Computed values

Formula & Case & Theory & Remark & Hf 4f7/2 BE (vs. E$_{vac}$ of the adsorbate-free surface, one-point calibration to experiment) [eV] \\
\hline
aminated m-HfO$_2$(001) (3.8 μ-NH$_2$ nm⁻², 3.8 μ-OH nm⁻²) & surface Hf atom (bonded to 5 O and N, and to O of the adsorbate; 1.2 Å below the adsorbate-free surface's top heavy atom; one of 2 alike) beside reacted HCOOH (split into CHO2 (on Hf) and H (on N)), coverage 0.95 per nm² & r²SCAN ΔSCF on r²SCAN+rVV10 geometries & its lab check passed, but had no case like this; the surface is metastable, as it has a lower form; its calibration, in a metal, may not carry over; other products may be lower; less sure for a transition metal in a compound & 20.78 \\